Calculated properties

formula; symmetry; theory; result
Fe2Rh3Pt3; Pmmm, #47; r2SCAN; bulk modulus K 249 GPa
NaCrF6; P-1, #2; r2SCAN+U; magnetic moment 0.12 μB per atom
NaZn2(HPO4)(PO4); P-1; r2SCAN shifted to the HSE06 gap; "refractive index (589 nm, 19° from c) 1.55; index of refraction at 589 nm along a principal axis tilted 35° from a 1.56; index of refraction at 589 nm along a principal axis tilted 55° from a 1.58"
NaLiPdF5; C2/c, #15; r2SCAN; effective mass mn* for electrons 3° away from the a axis 24 m_e
Ca2PtGa7; P-4m2, #115; r2SCAN; "Vzz at the Ca nucleus -0.74 ×10²¹ V/m²; EFG asymmetry parameter η at the Ca site 0.45; absolute value of eQV_zz/h at the calcium nucleus 0.729 MHz; highest Ca NQR frequency 0.153 MHz"
MgCu2P2; P-3m1, #164; r2SCAN; "imaginary part of the interband dielectric function at 3 eV 3.5; imaginary part of the interband dielectric function at 5 eV 12"
YNiRhGa2; I-4m2, #119; r2SCAN; "imaginary part of the interband dielectric function at 0.5 eV 50; imaginary part of the interband dielectric function at 0.75 eV 45; imaginary part of the interband dielectric function at 1 eV 34; imaginary part of the interband dielectric function at 1.25 eV 24; imaginary part of the interband dielectric function at 1.5 eV 20; imaginary part of the interband dielectric function at 2 eV 15"
La12Co6Sn; Im-3, #204; r2SCAN; "PDOS(EF) of lanthanum 5d orbitals per eV per atom of La 0.54; PDOS(EF) of lanthanum 4f orbitals per eV per atom of La 0.052; PDOS(EF) of cobalt 3d orbitals per eV per atom of Co 0.49; PDOS(EF) of tin 5s orbitals per eV per atom of Sn 0.013; PDOS(EF) of tin 5p orbitals per eV per atom of Sn 0.18"
Sr2Ti2O5; Cmmm; r2SCAN; paramagnetic Curie temperature θp 369 K
Sr2Ag3; Immm; r2SCAN; "mean Bader charge on strontium atoms 1.31 e; mean Bader charge on silver atoms -0.87 e"
YAu2Al4Si; P4/nmm, #129; r2SCAN; "imaginary part of the interband dielectric function at 3 eV 19; imaginary part of the interband dielectric function at 5 eV 7.4"
Ag5AuF4; Cm, #8; r2SCAN; "n(Ag 4d) per atom summed over filled states 9.8; occupied Ag 4d band centre relative to the VBM -2.32 eV; n(Au 5d) per atom summed over filled states 9.8; occupied Au 5d band centre relative to the VBM -2.23 eV; n(F 2p) per atom summed over filled states 5.7; occupied F 2p band centre relative to the VBM -3.84 eV"